[PET-OMat-S (machine-learned potential)] HgCdZn2O4 [P3m1]: stiffness matrix element C44 = 19.36 GPa, Poisson's ratio (Voigt–Reuss–Hill average) = 0.382, speed of sound (longitudinal, polycrystalline) = 4.307 km s⁻¹, transverse sound velocity vt of the polycrystalline aggregate = 1.882 km s⁻¹, θD from elastic constants = 257.4 K
[PBE] MgZn2N2 [P-3m1]: volume = 11.3 Å3/atom
[PET-OMat-S (machine-learned potential)] NiTeSe [P3m1], uniaxially strained by -1% along [0001]: volume = 20.3 Å3/atom
[PBE] SnO2, sheet: mean 2D Young's modulus = 119.3 N/m
[MACE-MPA-0 (machine-learned potential)] Ni4TiSi3 [R3]: volume = 11.8 Å3/atom
[r2SCAN] Mg4HfSnO8 [P2/m]: conduction-band effective mass = 0.43 m₀
[PBE0@PBE] In3Al5N8 [P3m1], +0.75% [1-100]/[0001] shear strain: calculated band gap Eg = 2.12 eV
[r2SCAN] C15 ZrMo2 [Fd-3m]: lattice parameter a = 7.597 Å, ρ = 8.577 g/cm³, mean NN distance = 2.841 Å, minimum first-shell distance around Zr = 3.150 Å, distance from zirconium to the furthest atom in its first coordination sphere = 3.290 Å [measured: a = 7.596 Å (C15), density = 8605 kg/m³ (C15 Laves, polycrystal, theoretical density from lattice constant, XRD)]
[PBE] Pb2Ir2O5 [P4/mmm] (remark: doubtful): volume = 14.2 Å3/atom
[PBE] Sr2NbTiO6 [P4/mmm]: ρ = 5.322 g/cm³, mean NN distance = 2.149 Å, lattice parameter a = 4.007 Å, length of lattice vector c = 8.007 Å, avg. NN distance at the Nb site (6 neighbors) = 2.006 Å
[r²SCAN+D3(BJ)-ATM+SOC] Hf3S5Se [P3m1] (remark: doubtful: it includes the strain energy of another functional's geometry): E_form = -1.82 eV per atom
[PBE0] HfGeO4 [I-4m2], pressurized to 6 GPa: calculated lowest direct bandgap = 6.147 eV
[PBE] ZnTe [F-43m], +2.4% biaxial strain in the (001) plane (remark: doubtful): static εr = 12.7 [measured: unstrained ZnTe (zincblende, F-43m): static permittivity = 9.7 (300 K)]
[PBEsol] MoReS2Se2, sheet: density of states N(E) averaged over approximately EF ± 0.2 eV = 0.511 states/eV per atom
[PBE] Re2FeCu [Pmm2], uniaxially strained by -3.6% along [001]: magnetic moment = 0.33 μ_B/atom
[MACE-MPA-0 (machine-learned potential)] Cu4In3Sn [Pmm2], -2.4% uniaxial strain along [001]: volume = 18.3 Å3/atom